According to transition-state theory on HSE06-D3(BJ)//r²SCAN+rVV10 with a ωB97M-V cluster correction, the etch step (*O)3Si(OH) + HF(g) + H2O(g) → (*O)2SiF(OH) + *OH + H2O(g) (HF breaking the Si-O back bond, with H2O as the proton's relay) on amorphous SiO2 surface with 1.4 free OH/nm² (at the Si that starts bonded to O at 1.62, O at 1.63, O at 1.65 and O at 1.66 Å, whose 1.66 Å bond breaks, 1.45 nm² cell) (remark: r2SCAN+rVV10 missed its lab check on barriers; a lower adsorbed state, with the proton already passed, may exist; one patch of a glass that a learned potential made; one site of one small amorphous model; the surface is metastable, as it has a lower form) has a common logarithm of the rate coefficient in s⁻¹ for crossing the barrier from the adsorbed state at 25 °C of 2.4, a common logarithm of the rate coefficient in s⁻¹ for crossing the barrier from the adsorbed state at 250 °C of 6.4 and a common logarithm of the rate coefficient in s⁻¹ for crossing the barrier from the adsorbed state at 600 °C of 8.5.
At the transition-state theory on rev-vdW-DF2//r²SCAN+rVV10 level, the reaction SiHCl3(g) + H* → SiHCl2* + HCl(g) (exchange with a surface group; the two bonds swap partners) at a surface Si atom that is rebonded to a step on H-covered Si(001)-2×1 with rebonded SB steps (4.73 nm² cell) (remark: not checked against measurements) shows a log10 of the rate coefficient in s⁻¹ for crossing the barrier out of the adsorbed state at 800 °C of 5.2.